Computed values

crystal	case	method	remark	initial-state O 1s core-level binding energy shift relative to the O average in the defect-free film [eV]	initial-state oxygen 1s core-electron binding energy minus that of the same atom without the defect [eV]
indium gallium oxide (amorphous, 3 In per 1 Ga)	O atom (bonded to 3 In and 1 Ga; 2.34 Å from the defect) at an O vacancy (charge +2; the missing O was bonded to 3 In and 1 Ga; nearest metals In at 2.1 Å, In at 2.2 Å, In at 2.6 Å, Ga at 2.6 Å and In at 3.6 Å)	DFT-r2SCAN	not checked against measurements; a learned potential made the glass; without the cell's charged background, about 0.2 eV higher per unit of positive charge; with the core hole its sign may differ	0.21	0.11
indium zinc oxide (amorphous, 2 In per 1 Zn)	O atom (bonded to 3 In and 1 Zn; 3.17 Å from the defect) at an O vacancy with one H 3.3 Å away (charge -1; as H on metal; the missing O was bonded to 3 In and 1 Zn; the metals nearest to the vacant site are In at 1.8 Å, In at 1.9 Å, In at 2.0 Å, In at 3.4 Å and In at 3.5 Å)	DFT-r2SCAN	not checked against measurements; a learned potential made the glass; metals trap two of the electrons, and in HSE06 such forms are almost never as stable as charge +1; without the cell's charged background, about 0.2 eV higher per unit of positive charge; with the core hole its sign may differ	0.14	0.06